Computed values

rev-vdW-DF2//r2SCAN+rVV10 gives the removal of one surface atom as GeS(g) on germanium (100) surface, initially bare with p(2×2) buckled dimers, with 3.1 × 10¹⁴ S atoms/cm² adsorbed (1.28 nm² surface cell) (remark: not checked against measurements; a rebuilt layer, which a real surface needn't reach; an upper bound) a removal energy (at the easiest site found, with any ligands taken from the surface) of 2.30 eV.

RPBE//r2SCAN+rVV10 gives the removal of one surface atom as SiH4(g) on H-covered 4H-SiC(11-20) (bare starting surface, 7.5 H nm⁻²) (1.07 nm² surface cell) (remark: not checked against measurements; an upper bound) a removal energy (at the easiest site found, with any ligands taken from the surface) of 5.96 eV.

RPBE//r2SCAN+rVV10 predicts that the removal of one surface atom as SiF4(g) on (2×1) Si(100) with Br on every dimer atom, one each, after 3.4 nm⁻² of the Br is displaced by F (1.18 nm² surface cell) (remark: not checked against measurements; an upper bound) has a removal energy (at the easiest site found, with any ligands taken from the surface) of 3.91 eV.

r2SCAN+rVV10 gives the removal of one surface atom as CF4(g) on diamond(100)-(2×1), with one H on each dimer atom, after replacing 15.8 H per nm² by F (1.01 nm² cell) (remark: not checked against measurements; an upper bound) a removal energy (at the easiest site found, with any ligands taken from the surface) of 7.11 eV.

rev-vdW-DF2//r2SCAN+rVV10 gives the removal of one surface atom as Ir(g) on O-adsorbed Ir(111) (θ = 7.9 O/nm², initially adsorbate-free surface) (0.76 nm² surface cell) (remark: not checked against measurements; an upper bound) a removal energy (at the easiest site found, with any ligands taken from the surface) of 8.45 eV.

HSE06//r2SCAN+rVV10 gives the removal of one surface atom as NH3(g) on GaN(0001) surface precovered with 3/4 ML NH<sub>2</sub> and 1/4 ML NH<sub>3</sub> atop Ga, with 5.7 HCl per nm² then adsorbed (1.05 nm² surface cell) (remark: not checked against measurements; a rebuilt layer, which a real surface needn't reach; an upper bound; the polar slab has an unscreened field) a removal energy (at the easiest site found, with any ligands taken from the surface) of 1.45 eV.

RPBE//r2SCAN+rVV10 gives the removal of one surface atom as SiF4(g) on α-quartz SiO2(10-10) with 7.6 vicinal silanols per nm², after adsorbing 6.1 HF per nm² (1.31 nm² surface cell) (remark: not checked against measurements; an upper bound) a removal energy (at the easiest site found, with any ligands taken from the surface) of 1.37 eV.